Simulation summary

Calculations on the (110) surface plane of NaCl-type lithium hydride (slab thickness = 18.3 Å) with LAK yield a valence band maximum below the vacuum level of 4.69 eV.